Simulation summary

low-density a-InGaZnO4 (ρ = 4.75 g/cm³), O atom (bonded to 2 In and 1 Ga; 3.07 Å from the defect) at interstitial H (charge -1; as a hydroxyl; nearest metals In at 2.5 Å, Zn at 2.5 Å, In at 2.8 Å, Ga at 2.9 Å and In at 3.0 Å) by DFT (r2SCAN) (remark: such values missed their lab check; a learned potential made the glass; metals trap two of the electrons, and in HSE06 such forms are almost never as stable as charge +1) → ¹⁷O QCC (C_Q) 6.15 MHz, asymmetry ηQ of the quadrupole coupling tensor 0.52